First-principles data

Calculations on α-Ga₂O₃:Hf (R-3c) with Hf_Ga on 3.12% of Ga sites, 1.3×10²¹ cm⁻³ (periodic array of neutral dopants, at the undoped r2SCAN lattice, no spin-orbit coupling) with LAK on r2SCAN geometries (remark: not checked against measurements) yield a mean position above Ev of the Hf d level in the conduction band of 6.42 eV, a minimum energy E_min of the Hf d-derived band in the CB (vs. VBM) of 6.29 eV, an energy above the valence band edge of the top of the Hf d level in the conduction band of 6.50 eV, an occupied fraction of the conduction-band hafnium d level of 0.0 % and a percentage hafnium character of the resonant Hf d level in the conduction band of 65 %.